Computed values

formula, space group, system, method, remark, result
corundum (aluminum oxide), -, complex of Hf incorporated on the Al sublattice and F incorporated on the O sublattice, PBE0, some electrons of F_O–Hf_Al(-3) may be the host's own; some electrons of Hf_Al(-2) may be the host's own, binding energy of the complex (> 0 is attractive) for F_O⁻ + Hf_Al²⁻ ⇌ (F_O-Hf_Al)³⁻ 2.71 eV
m-hafnia, -, complex of Ti incorporated on the Hf sublattice and Sn incorporated on the Hf sublattice, HSE06, -, binding energy of the complex (> 0 is attractive) for Sn_Hf⁰ + Ti_Hf⁺ ⇌ (Sn_Hf-Ti_Hf)⁺ 0.08 eV; binding energy of the complex (> 0 is attractive) for Sn_Hf⁰ + Ti_Hf⁰ ⇌ (Sn_Hf-Ti_Hf)⁰ 0.04 eV; binding energy of the complex (> 0 is attractive) for Sn_Hf⁰ + Ti_Hf⁻ ⇌ (Sn_Hf-Ti_Hf)⁻ 0.05 eV; binding energy of the complex (> 0 is attractive) for Sn_Hf²⁻ + Ti_Hf⁻ ⇌ (Sn_Hf-Ti_Hf)³⁻ -0.15 eV
gallium nitride, -, complex of F incorporated on the N sublattice and C incorporated on the N sublattice, r2SCAN, -, binding energy of the complex (> 0 is attractive) for C_N⁰ + F_N²⁺ ⇌ (C_N-F_N)²⁺ 0.32 eV; binding energy of the complex (> 0 is attractive) for C_N⁻ + F_N²⁺ ⇌ (C_N-F_N)⁺ 1.02 eV; binding energy of the complex (> 0 is attractive) for C_N⁻ + F_N⁰ ⇌ (C_N-F_N)⁻ 0.32 eV
4H-silicon carbide, -, complex of a F interstitial defect and Ga incorporated on the Si sublattice, r2SCAN, -, binding energy of the complex (> 0 is attractive) for Ga_Si⁻ + F_i⁺ ⇌ (Ga_Si-F_i)⁰ 0.54 eV; binding energy of the complex (> 0 is attractive) for Ga_Si⁻ + F_i⁻ ⇌ (Ga_Si-F_i)²⁻ -0.32 eV
rutile tin dioxide, -, complex of Zn incorporated on the Sn sublattice and Sb incorporated on the Sn sublattice, HSE06, -, "binding energy of the complex (> 0 is attractive) for EF = Ev + Eg/2 1.01 eV; binding energy of the complex (> 0 is attractive) for n-type limit, EF = Ec 1.01 eV; binding energy of the complex (> 0 is attractive) for neutral pair from neutral constituents 2.58 eV"
hexagonal germania, -, complex of Y incorporated on the Ge sublattice and Si incorporated on the Ge sublattice, HSE06, Si_Ge–Y_Ge can rearrange into a lower defect; Y_Ge can rearrange into a lower defect, "binding energy of the complex (> 0 is attractive) for EF = Ev + Eg/2 0.06 eV; binding energy of the complex (> 0 is attractive) for n-type limit, EF = Ec 0.06 eV; binding energy of the complex (> 0 is attractive) for neutral pair from neutral constituents 0.11 eV"
beta-gallium(III) oxide, -, complex of C incorporated on the O sublattice and C incorporated on the O sublattice, HSE06, the host may rearrange around C_O(+2), binding energy of the complex (> 0 is attractive) for C_O⁰ + C_O²⁺ ⇌ (C_O-C_O)²⁺ 3.41 eV
baddeleyite (zirconium dioxide), -, complex of a Zr monovacancy and Hf incorporated on the Zr sublattice, HSE06, the host may rearrange around Hf_Zr–v_Zr(0); Hf_Zr–v_Zr can rearrange into a lower defect; the host may rearrange around v_Zr(0); v_Zr can rearrange into a lower defect, binding energy of the complex (> 0 is attractive) for Hf_Zr⁰ + V_Zr⁰ ⇌ (Hf_Zr-V_Zr)⁰ 0.01 eV
aluminum nitride, -, complex of Sc incorporated on the Al sublattice and Ge incorporated on the Al sublattice, r2SCAN, -, binding energy of the complex (> 0 is attractive) for Ge_Al⁺ + Sc_Al⁰ ⇌ (Ge_Al-Sc_Al)⁺ 0.01 eV; binding energy of the complex (> 0 is attractive) for Ge_Al⁻ + Sc_Al⁰ ⇌ (Ge_Al-Sc_Al)⁻ 0.32 eV
bixbyite indium(III) oxide, -, complex of an In monovacancy and Ti incorporated on the In sublattice, HSE06, the host may rearrange around Ti_In–v_In(+2); the host may rearrange around v_In(+1), binding energy of the complex (> 0 is attractive) for Ti_In⁺ + V_In⁺ ⇌ (Ti_In-V_In)²⁺ 0.28 eV
hafnium silicate, I41/amd, complex of P incorporated on the Si sublattice and B incorporated on the Si sublattice, HSE06, some electrons of B_Si–P_Si(-4) may be the host's own; B_Si–P_Si(-4) may not be converged; some electrons of P_Si(-3) may be the host's own, binding energy of the complex (> 0 is attractive) for B_Si⁻ + P_Si³⁻ ⇌ (B_Si-P_Si)⁴⁻ -0.53 eV
IGZO, P2/m, "complex of a Zn monovacancy and Al incorporated on the Ga sublattice, alloy with ordered site occupancy", HSE06, the host may rearrange around Al_Ga–v_Zn(+1); a lower state of Al_Ga–v_Zn(+1) may be missing; Al_Ga–v_Zn can rearrange into a lower defect; the host may rearrange around v_Zn(+1); a lower state of v_Zn(+1) may be missing, "binding energy of the complex (> 0 is attractive) for p-type limit, EF = Ev 0.04 eV"
beta-Si3N4, P63/m, Al on Si's site next to interstitial O, HSE06, the host may rearrange around Al_Si–O_i(-3); the host may rearrange around O_i(-2), binding energy of the complex (> 0 is attractive) for Al_Si⁻ + O_i²⁻ ⇌ (Al_Si-O_i)³⁻ -0.62 eV
cubic boron arsenide, -, complex of an As monovacancy and C incorporated on the As sublattice, HSE06, C_As–v_As(0) can rearrange into a lower defect; v_As(+1) can rearrange into a lower defect, binding energy of the complex (> 0 is attractive) for C_As⁻ + V_As⁺ ⇌ (C_As-V_As)⁰ 0.92 eV
silicon, -, complex of a H interstitial defect and a lattice vacancy, HSE06, the host may rearrange around v_Si(-2), "binding energy of the complex (> 0 is attractive) for n-type limit, EF = Ec 1.85 eV"
HZO, Pc, "complex of a Zr monovacancy and Ta incorporated on the Hf sublattice, alloy with ordered site occupancy", PBE0, Ta_Hf–v_Zr can rearrange into a lower defect; v_Zr can rearrange into a lower defect, binding energy of the complex (> 0 is attractive) for Ta_Hf⁺ + V_Zr²⁻ ⇌ (Ta_Hf-V_Zr)⁻ 0.68 eV; binding energy of the complex (> 0 is attractive) for Ta_Hf⁺ + V_Zr⁴⁻ ⇌ (Ta_Hf-V_Zr)³⁻ 0.95 eV; binding energy of the complex (> 0 is attractive) for Ta_Hf⁰ + V_Zr⁴⁻ ⇌ (Ta_Hf-V_Zr)⁴⁻ 0.32 eV
α-quartz silica, P3221, complex of a K interstitial defect and C incorporated on the Si sublattice, r2SCAN, -, binding energy of the complex (> 0 is attractive) for C_Si⁺ + K_i⁺ ⇌ (C_Si-K_i)²⁺ 0.16 eV; binding energy of the complex (> 0 is attractive) for C_Si⁰ + K_i⁺ ⇌ (C_Si-K_i)⁺ 0.28 eV; binding energy of the complex (> 0 is attractive) for C_Si⁰ + K_i⁰ ⇌ (C_Si-K_i)⁰ 2.46 eV
indium phosphide, -, complex of Si incorporated on the In sublattice and Mg incorporated on the In sublattice, HSE06, -, "binding energy of the complex (> 0 is attractive) for p-type limit, EF = Ev 0.32 eV; binding energy of the complex (> 0 is attractive) for EF = Ev + Eg/2 0.32 eV; binding energy of the complex (> 0 is attractive) for n-type limit, EF = Ec 0.32 eV; binding energy of the complex (> 0 is attractive) for neutral pair from neutral constituents 1.67 eV"
2H-molybdenum disulphide, P63/mmc, complex of Se incorporated on the S sublattice and Nb incorporated on the Mo sublattice, r2SCAN, -, binding energy of the complex (> 0 is attractive) for Nb_Mo⁻ + Se_S⁰ ⇌ (Nb_Mo-Se_S)⁻ -0.04 eV
tungstenite (tungsten disulfide), P63/mmc, complex of a W monovacancy and Mo incorporated on the W sublattice, r2SCAN, -, binding energy of the complex (> 0 is attractive) for Mo_W⁰ + V_W⁰ ⇌ (Mo_W-V_W)⁰ -0.09 eV; binding energy of the complex (> 0 is attractive) for Mo_W⁰ + V_W⁻ ⇌ (Mo_W-V_W)⁻ -0.02 eV; binding energy of the complex (> 0 is attractive) for Mo_W⁰ + V_W²⁻ ⇌ (Mo_W-V_W)²⁻ -0.01 eV